First-principles data

tantalum carbide (Fm-3m, cubic), unsupported 0.45-nm-thick nanosheet with (100) faces, made, number of atomic layers: 2, T: 300 K, transport axis: [001] | RPBE on rescaled r2SCAN geometries (remark: not checked against measurements) | Sharvin conductance per unit width: 5.65 G₀/nm | ballistic conductance normalised to cross-sectional area: 0.973 ×10¹⁵ S/m² | area-normalized ballistic conductance relative to bulk: 1.05 | electrical conductivity normalized to the bulk value for the same constant relaxation time: 0.809
clean Mo(110), C atom (bonded to 3 H and N; one of 4 alike) of intact adsorbed Zr(NEtMe)4, at a coverage of 0.65/nm² | r2SCAN ΔSCF on r2SCAN+rVV10 geometries (remark: not checked against measurements) | core-level C 1s binding-energy shift (relative to C bonded to 3 H and N in gaseous Zr(NEtMe)4, a mean over 4 such atoms, after adding the adsorbate-free surface's work function): -0.55 eV | initial-state part of the C 1s shift (relative to C bonded to 3 H and N in gaseous Zr(NEtMe)4, a mean over 4 such atoms, after adding the adsorbate-free surface's work function): 1.77 eV | final-state (screening) part of the C 1s shift (relative to C bonded to 3 H and N in gaseous Zr(NEtMe)4, a mean over 4 such atoms, after adding the adsorbate-free surface's work function): -2.32 eV
gas-phase dissociative electron attachment e⁻ + TaCl3(OiPr)2 → TaCl3(OiPr)⁻ + OiPr | ωB97M-V//ωB97X-D3(BJ) (remark: not checked against measurements; spin-contaminated) | 0 K thermochemical limit for the reaction: 2.69 eV
In at the (11-24)[1-100] symmetric tilt grain boundary of hcp Ru, solute on the Ru site 1.2 Å away from the interface plane, boundary area of 0.65 nm² per solute atom | r2SCAN (remark: this method missed its lab check) | E_seg relative to a substitutional site in bulk Ru (negative if bound): -0.40 eV
Al(CH2CHCH2)I(ads) → AlI(ads) + CH2CHCH2(ads) on Ni2Al3(10-11) with Al termination | harmonic transition-state theory on r2SCAN+rVV10//rev-vdW-DF2 (remark: the same calculation in rev-vdW-DF2 missed its lab check on barriers) | 200 °C forward rate constant, log10(k/s⁻¹): 4.3 | 300 °C forward rate constant, log10(k/s⁻¹): 5.9 | 400 °C forward rate constant, log10(k/s⁻¹): 7.1 | log10 of the site-normalized backward rate constant in s⁻¹ at unit coverages, 300 °C: 4.6
hydroxylated m-HfO2(-111) with 2.3 terminal and 2.3 bridging OH groups per nm², band of the skeletal bend at Hf bonded to five O (mixed with the Hf-O stretch of O bonded to C and two Hf; 2 modes per cell) at the reacting site after the step O-H* + Hf(OMe)4 → O-Hf(OMe)3* + MeOH, cell area 1.3 nm² | PBEsol (remark: such values missed their lab check in r2SCAN+rVV10; the product may have lower forms; less sure, as it couples to atoms that were held) | intensity-weighted band center in the harmonic approximation: 328 cm^-1
SiO2/GaN(1-100) interface, O atom (bonded to 3 Si at 1.78 to 1.82 Å; 4.5 Å from the defect's centre; 5.6 Å into the amorphous SiO2 from the interface) at an O vacancy (charge +2; 4.3 Å into the amorphous SiO2 from the interface) in a stack | PBEsol ΔSCF on HSE06 geometries (remark: atoms' shifts narrowly missed their lab check; one small model of the interface) | core-hole screening part of the oxygen 1s XPS peak shift from the mean position inside the defect-free amorphous SiO2 layer: -0.60 eV
protolytic elimination of HF from Ir(CH3O)2F4 + CH3OH to form Ir(CH3O)3F3 in the gas phase | ωB97X-D3(BJ) | new Ir–O bond length in the first product: 1.87 Å | Ir–O Mayer bond order in the first product (new bond): 1.06 | q_Hirshfeld(Ir) in product 1: 0.71 e | H-F distance (new bond, second product): 0.93 Å | Mayer bond order of the new H-F bond in the second product: 0.97
ordered In0.75Al0.25As (P-43m, cubic), Ir atom occupying an Al lattice site, chemically ordered alloy | HSE06 (remark: spin-orbit coupling matters here, and is left out; less sure for a partly filled d or f shell; a charge may not be stable) | (+/2+) thermodynamic transition level above the valence band edge: 0.27 eV | (+/2+) thermodynamic transition level below the conduction band edge: 0.77 eV
Ni2Si (Pnma), V migration by the vacancy mechanism, on Ni's site, paired with a vacancy of Ni, axes b < a < c | PBEsol on r2SCAN geometries (remark: not checked against measurements) | E_b(solute–vacancy), with E_b > 0 for attraction: 0.17 eV
zirconium carbide (Fm-3m, cubic), bound B–vacancy pair, with the vacancy on the Zr site,, B (4 C neighbours), off-lattice host C, energy incl. vacancy formation, μ_B = α-rhombohedral B, μ_Zr = pure Zr | PBEsol on rescaled r2SCAN geometries (remark: not checked against measurements) | solution energy E_sol excluding zero-point energy: 6.08 eV
InGaZnO4 (P2/m), Li on Zn's site next to interstitial F, Ga and Zn ordered in rows, charge -1, spin 1/2, about C1 symmetry, nucleus: In with 6 O at 2.14 to 2.23 Å, 5.04 Å from the atom with the most spin | HSE06 (remark: the sign means little, as η is near 1) | quadrupolar coupling constant C_Q of ¹¹⁵In: -155 MHz | EFG asymmetry parameter η: 0.98
zinc-blende Si0.5Ge0.5, Ni atom occupying a Si lattice site, an ordered alloy, charge -2, spin 1, about C3v symmetry, nucleus: Si with 4 Ge at 2.40 Å, 7.84 Å from the atom with the most spin, mean of 6 alike | HSE06 | integrated spin magnetization in the atom's Voronoi volume: 0.009 electrons | l = 0 projected spin population in the atom's PAW sphere: 0.001 electrons | N_p↑ − N_p↓ in the atom's PAW sphere: 0.003 electrons
*CH3C(CH)NCCHN → *CH2C(CH)NCCHN + *H on the Co/Si-terminated CoSi2(110) facet | harmonic transition-state theory on optB88-vdW//rev-vdW-DF2 (remark: the same calculation in rev-vdW-DF2 missed its lab check on barriers) | 200 °C forward rate constant, log10(k/s⁻¹): 2.7 | 300 °C forward rate constant, log10(k/s⁻¹): 4.3 | 400 °C forward rate constant, log10(k/s⁻¹): 5.4 | log10 of the site-normalized backward rate constant in s⁻¹ at unit coverages, 300 °C: 9.1
zinc telluride (F-43m, cubic), N atom occupying a Te lattice site, -1 charge state, 1 × 10²⁰ defects per cm³, excluding phonon scattering by free carriers | HSE06 (partly with r2SCAN force constants) + T-matrix and Boltzmann transport (remark: the same calculation in r2SCAN missed its lab check on dopants that give free carriers; the defect's scattering is probably a little low) | κ_L (300 K, defect IFC perturbation only): 13.1 W m-1 K-1
bare GaAs(110) slab, etch step (*As)2(*AsH)GaBr → the surface without it + GaBr(g) (GaBr leaving; once the site has reacted with 1 HBr), 1.35 nm² surface cell | HSE06-D3(BJ)//r2SCAN+rVV10 (remark: its k-points omit Γ, so the gap may be too wide) | computed E_g of the thin slab before reaction, surface states included: 2.05 eV | position of the slab's highest filled level prior to reaction, with the vacuum level set to zero: -5.94 eV | E_LUMO − E_vac of the slab before reaction: -3.89 eV | computed thin-slab E_gap incl. surface states after reaction and desorption of any volatile product: 1.75 eV | top of the slab's occupied states relative to vacuum at the end of the step, with any evolved gas removed: -5.64 eV | slab LUMO energy vs. vacuum after reaction, with any gas-phase product removed: -3.89 eV
Co atom dissolved interstitially in amorphous HfAl2O5, ensemble mean over amorphous models, lowest-energy site in each | PBEsol on r2SCAN geometries (remark: not checked against measurements; a learned potential made the glass; an electronic state is unsure) | (-/0) thermodynamic transition level above the valence band edge: 3.82 eV
wurtzite-phase Zn0.67Mg0.33O (0001) layer between two grounded Ti-terminated TiB2 (0001) contacts, 8 cation planes thick, ordered alloy with zigzag chains of the rarer cation, AlB2-type TiB2 strained to fit the film, single domain | RPBE on r2SCAN+rVV10 geometries (remark: not checked against measurements; the electrode is strained by up to 7.3%; an interface reacted; carriers spilled into the film in r2SCAN+rVV10, so barriers and fields reflect a pinned band edge, not the interface) | out-of-plane electric field in the film (negative when opposite to the polarization): 8.4 MV/cm
amorphous In-Ga-Zn-O (In:Ga:Zn = 3:1:1), In atom (with a share of the trapped electrons; neighbours O at 2.10, 2.13, 2.21 and 2.22 Å; nearest metal Zn at 3.00 Å; 1.62 Å from the defect) at an O vacancy (charge 0; the missing O was bonded to 2 In and 2 Zn; nearest metals In at 1.6 Å, In at 1.8 Å, Zn at 2.3 Å, Zn at 2.5 Å and Zn at 3.2 Å) | LAK ΔSCF on r2SCAN geometries (remark: not checked against measurements; a learned potential made the glass; includes a lasting rearrangement of the glass) | XPS chemical shift ΔE_b of the In 3d level relative to its mean in the defect-free film: -0.47 eV
CuAu-I ordered InGaAs2 (P-4m2), Cu on Ga's site, net spin 1 μB at charge -1 and 0 μB at charge -2 | HISS | ΔQ in the one-dimensional configuration coordinate diagram (-1/-2): 2.21 amu^½ Å | maximum atomic displacement between charge states -1 and -2: 0.07 Å
[Ge(OH)5]⁻ + C6H6O3 = [Ge(C6H5O3)(OH)4]⁻ + H2O (aqueous), ligand, in any protonation state: maltolate | ωB97M-V/SMD//B3LYP-D4 with no outer waters (remark: not checked against measurements, and ωB97M-V/SMD's mean absolute error on binding constants is 9.3 log units) | logarithmic equilibrium constant log K at 25 °C: 2.7 | Δ_rG⦵(25 °C): -15.2 kJ/mol
Ga adatom on free-standing monolayer 2H-WS2 | HSE06 (remark: a carrier spreads over the cell; such sites, shapes and spins missed their lab check) | total magnetic moment (spin only) in charge state 0: 1 μ_B | d(Ga–S) to the nearest neighbour at q = 0: 2.71 Å | Ga height above the top atomic layer in charge state 0: 1.96 Å | Bader charge of the Ga atom in charge state 0: 0.71 e
α-quartz silica (P3_221, trigonal), Hf atom occupying a Si lattice site next to an Al atom occupying a Si lattice site, charge 0, spin 1/2, about C1 symmetry, nucleus: O with 1 Si at 1.62 Å and 1 Al at 1.73 Å, 2.38 Å from the atom with the most spin | DD-PBE0 on HSE06 geometries (remark: HSE06, which gave the structure, may spread the hole too far) | ¹⁷O A_iso: -41.7 MHz | ¹⁷O dipolar hyperfine coupling T (A∥ = a_iso + 2T): -32.4 MHz | ¹⁷O C_Q: 3.00 MHz | integrated spin magnetization in the atom's Voronoi volume: 0.182 electrons
OsAl (Pm-3m), W migration by the vacancy mechanism, starting from W on Os's site and a vacancy of Os, whose lowest pair has W moved to Al's site | r2SCAN (remark: not checked against measurements; may not be converged with the cell's size; the host rearranges differently round the pair and the lone vacancy) | E_b(solute–vacancy), with E_b > 0 for attraction: 1.04 eV